Calculated properties

We ran HSE06 on oxygen vacancy near the HfSiO4/Si(001) interface (HfSiO4 on the top face of Si(001), site bonded to 2 Hf plus 1 Si in the amorphous HfSiO4, 4.0 Å from interface 1) (remark: one site in one model; includes a wider rearrangement of the stack; a nearby site is lower; a lower state of another sort isn't counted; the defect moves or rebonds away from this site; not converged with the cell's size; a lower structure may be missing; this method missed its lab check; includes rebonding) and found that its vertical CTL (+1 → +2) referenced to the Si VBM is 0.03 eV, its E_relax after vertical transition (+1 → +2) is 0.57 eV and its configuration-coordinate difference ΔQ between the +2 and +1 charge states is 27.0 amu^½ Å.